First-principles data

Q: What does r2SCAN give for a Zn atom (bonded to 4 O; 3.46 Å from the defect) at an O vacancy (charge +2; the missing O was bonded to 1 In and 2 Ga; nearest metals Ga at 1.9 Å, Ga at 2.2 Å, In at 2.7 Å, Ga at 3.2 Å and Zn at 3.5 Å) in underdense amorphous InGaZnO4 of density 5.24 g/cm³ (remark: not checked against measurements; a learned potential made the glass; without the cell's charged background, about 0.2 eV higher per unit of positive charge; with the core hole its sign may differ)?
A: The ΔE_B(Zn 1s, initial state) with respect to the pristine-film Zn average is 0.04 eV and the Zn 1s BE shift (initial state only, same atom, defective minus pristine) is -0.01 eV.